Q: What does DFT (r2SCAN) give for lutetium pyrosilicate (Lu2Si2O7) (P21/c, monoclinic)?
A: The distance to the next valence band is 0.00 eV.

Task: estimate the r2SCAN+rVV10 result for Rb3LaTb2Se6 (C2/m).
Answer: distance to the next valence band 0.00 eV

Q: What does DFT (r2SCAN) give for Bi4O7 (P-1, triclinic)?
A: The distance to the next valence band is 0.01 eV.

Task: estimate the r2SCAN+rVV10 result for InGa2Cl7 (Pna21, orthorhombic).
Answer: distance to the next valence band 0.08 eV